crystal	space group	system	method	remark	result
hexagonal ScNbCN	P-6m2	2/2 SL	optPBE-vdW	-	electronic DOS in a window of about ±0.4 eV centered on the Fermi energy 0.358 states/eV per atom
hexagonal Ti2AlO	P63/mmc	-	HSE06 hybrid DFT	-	electronic DOS in a window of about ±0.4 eV centered on the Fermi energy 0.457 states/eV per atom
B82-Zr2Al	-	-	rVV10	-	electronic DOS in a window of about ±0.4 eV centered on the Fermi energy 0.963 states/eV per atom
Cr2Rh	Fd-3m	-	HSE06 hybrid DFT	-	electronic DOS in a window of about ±0.4 eV centered on the Fermi energy 0.504 states/eV per atom
orthorhombic SrCaAg	Cmcm	-	DFT (PBEsol)	-	electronic DOS in a window of about ±0.4 eV centered on the Fermi energy 0.888 states/eV per atom
HgCu2SbSe4	I-42m	-	DFT (PBEsol)	doubtful: the average over energy may be far from the value at the Fermi level itself, and can even change the other way	electronic DOS in a window of about ±0.4 eV centered on the Fermi energy 0.332 states/eV per atom
tetragonal ditungsten boride (W2B)	I4/mcm	-	rMGGAC	-	electronic DOS in a window of about ±0.4 eV centered on the Fermi energy 0.486 states/eV per atom
hexagonal AgHgGa2O4	P-6m2	-	WC	-	electronic DOS in a window of about ±0.4 eV centered on the Fermi energy 0.260 states/eV per atom
orthorhombic Ga3AsSb2	F222	-	HSE06 hybrid DFT	-	electronic DOS in a window of about ±0.4 eV centered on the Fermi energy 0.328 states/eV per atom
monoclinic CoPdGe2	P21/c	2/2 SL	HSE06 hybrid DFT	-	electronic DOS in a window of about ±0.4 eV centered on the Fermi energy 0.221 states/eV per atom
orthorhombic HfZrCu2SnSiP2	Pmm2	1/1 SL	DFT (PBEsol)	-	electronic DOS in a window of about ±0.4 eV centered on the Fermi energy 0.189 states/eV per atom
Zr4MnFeZn2	P4/mmm	1 + 1 superlattice	DFT-LDA	-	electronic DOS in a window of about ±0.4 eV centered on the Fermi energy 0.813 states/eV per atom
CoIrAl2	P4/mmm	3 + 3 superlattice	HSE06 hybrid DFT	-	electronic DOS in a window of about ±0.4 eV centered on the Fermi energy 0.192 states/eV per atom; electron spin polarization in an energy window around EF 13.22 %; largest on-site spin moment 0.988 Bohr magnetons
orthorhombic CrMnAs2	Pmn21	-	HSE12	-	electronic DOS in a window of about ±0.4 eV centered on the Fermi energy 0.250 states/eV per atom; electron spin polarization in an energy window around EF -26.10 %; largest on-site spin moment 3.750 Bohr magnetons
Fe2NiAl	F-43m	-	DFT-LDA	-	electronic DOS in a window of about ±0.4 eV centered on the Fermi energy 0.774 states/eV per atom; electron spin polarization in an energy window around EF -31.23 %; largest on-site spin moment 2.521 Bohr magnetons
tetragonal Nb2Fe	I4/mmm	-	DFT-LDA	-	electronic DOS in a window of about ±0.4 eV centered on the Fermi energy 1.015 states/eV per atom; electron spin polarization in an energy window around EF 14.45 %; largest on-site spin moment 0.692 Bohr magnetons; magnetocrystalline anisotropy K per atom (K > 0 for an easy axis) -0.009 meV atom⁻¹; magnetocrystalline anisotropy constant K (K > 0 for an easy axis) -0.100 MJ/m³; μ_orb of the most magnetic element 0.024 Bohr magnetons
tetragonal CrWNi6	P4/mmm	1/1 SL	LAK	-	electronic DOS in a window of about ±0.4 eV centered on the Fermi energy 1.390 states/eV per atom
LiCu2Pd2In	Imm2	1 + 1 superlattice	r2SCAN meta-GGA	-	electronic DOS in a window of about ±0.4 eV centered on the Fermi energy 0.291 states/eV per atom
Ti2AgAu	P2/m	2 + 2 superlattice	r2SCAN meta-GGA	-	electronic DOS in a window of about ±0.4 eV centered on the Fermi energy 0.746 states/eV per atom; electron spin polarization in an energy window around EF 14.32 %; largest on-site spin moment 1.071 Bohr magnetons
rhombohedral Y10CP	R-3m	1/1 SL	DFT-LDA	-	electronic DOS in a window of about ±0.4 eV centered on the Fermi energy 1.307 states/eV per atom
Fe3Co2Ir2Cu	P4/mmm	2 + 2 superlattice	DFT-LDA	-	electronic DOS in a window of about ±0.4 eV centered on the Fermi energy 1.028 states/eV per atom; electron spin polarization in an energy window around EF -12.11 %; largest on-site spin moment 2.678 Bohr magnetons
hexagonal YPt2Pb	P63/mmc	-	SCAN+rVV10	-	electronic DOS in a window of about ±0.4 eV centered on the Fermi energy 0.461 states/eV per atom
hexagonal EuZnGe	P63/mmc	-	mBEEF	-	electronic DOS in a window of about ±0.4 eV centered on the Fermi energy 1.791 states/eV per atom; electron spin polarization in an energy window around EF 96.25 %; largest on-site spin moment 6.680 Bohr magnetons
trigonal TiNbCoNiCu2	P3m1	1/1 SL	BEEF-vdW	-	electronic DOS in a window of about ±0.4 eV centered on the Fermi energy 0.899 states/eV per atom